Formula  Space group  Method  Result
tetragonal Nb5B2As  #140  r²SCAN  electrons per atom (filled shells, As 4p) 3.5; band centre from the Fermi level (filled shells, As 4p) -4.94 eV
monoclinic Sr2InTeO6  #14  r²SCAN  electrons per atom (filled shells, In 5s) 0.6; band centre from the Fermi level (filled shells, In 5s) -7.07 eV; electrons per atom (filled shells, In 5p) 0.7; band centre from the Fermi level (filled shells, In 5p) -6.04 eV; electrons per atom (filled shells, Te 5s) 1.1; band centre from the Fermi level (filled shells, Te 5s) -10.26 eV